[HSE06] NaH2SI (Pmma): calculated least direct gap = 4.95 eV, calculated band gap with spin-orbit coupling = 4.66 eV, calculated least direct gap with spin-orbit coupling = 4.68 eV
[HSE06] K3TlIn2Cl6 (C2/m): calculated least direct gap = 3.94 eV, calculated band gap with spin-orbit coupling = 3.83 eV, calculated least direct gap with spin-orbit coupling = 3.86 eV